[r²SCAN] amorphous In-Zn oxide (In:Zn = 2:1), O atom (bonded to 3 In and 1 Zn; 3.31 Å from the defect) at an O vacancy holding one H (charge -1; as H on metal; the missing O was bonded to 4 In; nearest metals In at 1.7 Å, In at 2.4 Å, In at 2.5 Å, In at 2.5 Å and Zn at 2.8 Å) (remark: not checked against measurements; a learned potential made the glass; it may ionize in a larger cell; metals trap two of the electrons, and in HSE06 such forms are almost never as stable as charge +1; includes a lasting rearrangement of the glass; without the cell's charged background, about 0.2 eV higher per unit of positive charge; with the core hole its sign may differ): initial-state O 1s binding-energy shift (relative to its element's mean in the defect-free film) = 0.17 eV, initial-state O 1s binding-energy shift (relative to the same atom without the defect) = 0.05 eV
[optB88-vdW//rev-vdW-DF2] 1,5-cyclooctadiene (cod) adlayer on Ir(100), 1.86 nm² cell, cod: 1,5-cyclooctadiene (remark: not checked against measurements; at best metastable in rev-vdW-DF2; a forced packing, past saturation): mean adsorption energy per adsorbate (negative if bound) (4.8 per nm²) = 0.63 eV
[binary-encounter-Bethe (BEB) theory on G0W0 levels//ωB97X-D3(BJ)] gaseous InO2, name: indium dioxide (remark: this method missed its lab check): peak total electron-impact ionization cross section = 7.74 Å²
[ωB97M-V/SMD//B3LYP-D4] the aqueous cleavage of the Ga-N bond of GaCl2(H2O)-NHGa(OH)2(H2O) (a cluster model of GaN) by HCl, 3 further explicit waters, etchant at 1 mol/L, its parts already together, a path on which the metal first binds the new group (remark: this method missed its lab check; the metal has fewer neighbors than in many solids, so may react far more easily than its film; the metal may hold too few waters; ωB97M-V's barriers on metals are below measured ones; forms with a further bridge, which can be much lower, were left out): Gibbs energy barrier at 25 °C (largest rise from the reactants or any minimum reached first) = 66.0 kJ/mol, log10 of the Eyring rate per bond in s⁻¹ (25 °C, 1 mol/L of preassociated etchant) = 1.2
[LAK ΔSCF on r2SCAN geometries] Ti3AlC(001)/m-HfO2(001)/Ti3AlC(001) stack, Ti atom (bonded to 2 C at 2.19 to 2.21 Å, 3 Al at 2.64 to 2.93 Å and 1 Hf at 3.23 Å; bonded to the added C; in the electrode's outer plane) at C on O's site (1.5 Å outside the electrode's outer plane) in a stack (remark: atoms' shifts narrowly missed their lab check; one small model of the interface; atoms move off their sites; the stack's own moments are left out): core-level Ti 2p3/2 binding energy (from the Fermi level, calibrated to one measured line) = 454.36 eV, core-level Ti 2p binding-energy shift (relative to the mean line inside the electrode without the defect) = 0.25 eV
[HISS] bixbyite scandia, missing Sc atom (VSc), 6-fold O-coordinated Sc site, mean distance 2.12 Å, total magnetic moment 1 μB for q = 0 and 0 μB for q = -1 (remark: one charge is never the lowest (negative U); such values missed their lab check): emission width at 0 K (electron capture at charge 0) = 0.72 eV
[GGA-PBEsol] ZrN (Fm-3m), in shear on (111) along [1-10], other stresses relaxed (remark: the same calculation in r2SCAN missed its lab check): ideal shear strength (first peak of the true stress) = 31.0 GPa
[RPBE ΔSCF on r2SCAN+rVV10 geometries] (2×2)-O_fcc/Pt(111) at θ_O = 0.25, C atom (in C9H15Pt; bonded to H, 2 C and Pt, and to Pt of the surface) of the adsorbed product of the step Pt(MeCp)Me3 → C9H15Pt* + H* (Pt(MeCp)Me3 dissociates at a C-H bond of the ring's methyl), adsorbed at a surface density of 0.94 × 10¹⁴ per cm² (remark: not checked against measurements; the program warned about the relaxation's electronic state; the product may have lower forms): core-level C 1s binding-energy shift (relative to C bonded to H, 2 C and Pt in gaseous Pt(MeCp)Me3, C-C 1.43 Å, C-Pt 2.33 Å, after adding the adsorbate-free surface's work function) = -0.20 eV
[LAK on r2SCAN geometries] amorphous multicomponent oxide with In, Ga and Zn cations in a mole ratio of 1:3:2, metal atom (of those within 4 Å) whose 1s level changes most at an O vacancy (charge +2) (remark: such values missed their lab check; a learned potential made the glass; some sites include a lasting rearrangement of the glass): size of the quadrupole coupling C_Q of ⁷¹Ga (mean over 14 sites where that is Ga) = 28.4 MHz, size of the quadrupole coupling C_Q of ⁷¹Ga (lowest of 14 sites where that is Ga) = 7.4 MHz, size of the quadrupole coupling C_Q of ⁷¹Ga (highest of 14 sites where that is Ga) = 63.5 MHz, scatter (1σ) of the size of the quadrupole coupling C_Q of ⁷¹Ga (over 14 sites where that is Ga) = 15.2 MHz
[r2SCAN+rVV10] polar orthorhombic (Pca21) HfO2 with Na on 6.25% of the cation sites and compensating vacancies on 4.69% of the O sites, stress-free, one quasi-random Hf30Na2O61 cell, uniform polarization reversal through the tetragonal structure (remark: this method missed its lab check; the path passes a structure below both polar states; the tetragonal structure is distorted; real films switch at far lower fields): intrinsic coercive field from the path's steepest slope (forward) = 9.1 MV/cm, intrinsic coercive field from the path's steepest slope (backward) = 13.3 MV/cm
[ωB97M-V//ωB97X-D3(BJ)] the gas-phase protolysis Mo(CH2CHCH2)Cp(CO)2 + (CH3)2NNH2 → Mo(CH3N(CH3)NH)Cp(CO)2 + CH3CHCH2: Eckart tunneling factor at the highest transition state (100 °C) = 3.7, Eckart tunneling factor at the highest transition state (200 °C) = 2.1, Eckart tunneling factor at the highest transition state (300 °C) = 1.6, Eckart tunneling factor at the highest transition state (400 °C) = 1.4
[r2SCAN+rVV10] Ba-alloyed SrTiO3 perovskite with 4 Ba on the Sr sublattice per 8 formula units, one quasi-random cell, (110) film clamped to the lattice of SrRuO3, space group Ama2 (remark: not checked against measurements; functionals give different space groups; for one orientation of the dopants): mean bond length of Sr = 2.752 Å, shortest bond of Sr = 2.687 Å, effective coordination number of Sr = 11.8, largest displacement of Sr from its ideal site = 0.10 Å, mean bond length of Ba = 2.801 Å, shortest bond of Ba = 2.747 Å
[PW6B95-D3(BJ)//ωB97X-D3(BJ)] an intermediate of the gas-phase ligand exchange Ta(CH3O)5 + SiH2Cl2 → Ta(CH3O)4Cl + SiH2ClOCH3, singlet, with both the old and the new bonds (remark: not checked against measurements): enthalpy at 298 K relative to the separated reactants = -44.9 kJ/mol
[RPBE on r2SCAN geometries] zirconium diboride (P6/mmm, hexagonal), vacancy-assisted Sn migration, substitutional on the Zr site, paired with V_Zr (remark: the same calculation in r2SCAN missed its lab check; may not be converged with the cell's size): activation energy of diffusion at a fixed vacancy concentration = 4.48 eV
[r2SCAN with half a core hole] a-Ga2O3, O atom (of a hydroxyl; neighbours Ga at 1.91 Å (which has 4 O), Ga at 2.05 Å (6 O), Ga at 2.30 Å (6 O); H at 0.976 Å; 0.98 Å from the defect) at interstitial H (charge +1; as a hydroxyl; nearest metals Ga at 2.3 Å, Ga at 2.4 Å, Ga at 2.7 Å, Ga at 2.7 Å and Ga at 3.0 Å), spectral broadening 1 eV, measured ZnO peak used as the energy calibration standard (remark: not checked against measurements; a learned potential made the glass): peak cross-section of the O K-edge absorption (1st of 2 peaks) = 1.47 Mb, peak cross-section of the O K-edge absorption (2nd of 2 peaks) = 1.57 Mb
[HSE] N_O near the SiO2/GaN heterointerface on the polar faces, 5.8 Å into amorphous SiO2 from interface 1 (Ga face, (0001), of GaN), site bonded to 2 Si (remark: one site in one model): net spin moment (charge state 0) = 1 μB, length of the N atom's shortest bond, to Si (charge state 0) = 1.718 Å, intrinsic atomic orbital (IAO) charge of the N atom (charge state 0) = -0.80 e, largest Hirshfeld spin of one atom, on N (charge state 0) = 0.77 μB